ωB97M-V//ωB97X-D3(BJ) predicts that the gas-phase dissociation Hf(iPr)(NMe2)3⁺ → Hf(NMe2)3⁺ + iPr (remark: not checked against measurements) has a dissociation energy at 0 K of 1.40 eV.

ωB97M-V//ωB97X-D3(BJ) gives the gas-phase dissociation LaCp2(SH)⁺ → LaCp2 + SH⁺ (remark: not checked against measurements) a dissociation energy at 0 K of 6.72 eV.